Calculations on Ce_Mo in 2H-MoS2 in P63/mmc with HSE yield a nearest-neighbour Ce–S distance, charge state -2 of 2.59 angstrom and an off-center distance of the Ce dopant, charge state -2 of 0.01 angstrom.